In3Ga2AlAs6 in C222 was studied in GW (G₀W₀@r²SCAN), where its calculated lowest direct bandgap equals 0.936 eV.
Within HSEsol, sphalerite-type cadmium(II) selenide (under biaxial strain of +2.4% in the (110) plane) is found to have a calculated lowest direct bandgap of 1.136 eV. When unstrained CdSe (sphalerite, F-43m) is measured, the band gap is 1.7 eV (300 K, direct).
Within mBEEF, CaMgBiI in R-3m is found to have a calculated lowest direct bandgap of 1.739 eV.
LaAuSO2 in P21 (under biaxial strain of -1.2% in the (001) plane) was studied in GW (G₀W₀@PBE), where its calculated lowest direct bandgap equals 2.823 eV.
Within hybrid DFT (HSE06), BaSnTe2 in R-3m is found to have a calculated lowest direct bandgap of 1.804 eV.
SrPbCl4 in P4/mmm (lattice fixed to that of BaPbCl4) was studied in DFT (PBEsol), where its calculated lowest direct bandgap equals 3.608 eV.
Within GW (G₀W₀@HSE06), Tl3TeBr in C2/m is found to have a calculated lowest direct bandgap of 1.456 eV.
BeCd3S2Se2 in R3m was studied in DFT (r2SCAN), where its calculated lowest direct bandgap equals 0.519 eV.
Within B3PW91, Li3NbO4 in I4/mmm is found to have a calculated lowest direct bandgap of 2.995 eV.
Within r²SCAN50, Sr2SnI6 in C2/m (+3% biaxial strain in the (001) plane, other dimensions held) is found to have a calculated lowest direct bandgap of 5.330 eV.
Within DFT (PBEsol), zincblende Si0.5Ge0.5 in F-43m (under biaxial strain of +1% in the (111) plane) is found to have a calculated lowest direct bandgap of 1.372 eV.
Within GLLB-SC, B2PAs in P-4m2 is found to have a calculated lowest direct bandgap of 1.814 eV.
GaCl2I in C2/m was studied in r²SCAN+D3(BJ), where its calculated lowest direct bandgap equals 3.505 eV.
Within hybrid DFT (HSE06), ordered CsLi2As0.5Sb0.5 in Pmm2 is found to have a calculated lowest direct bandgap of 1.387 eV.
zinc(II) sulfide in R3m (under biaxial strain of +4.5% in the (0001) plane, other dimensions fixed) was studied in r²SCAN+D3(BJ)-ATM, where its calculated lowest direct bandgap equals 2.300 eV. Experiment gives unstrained ZnS (zinc blende, F-43m) a band gap of 3.7 eV.
Within hybrid DFT (HSE06), HfTiO4 in I41/amd is found to have a calculated lowest direct bandgap of 5.244 eV.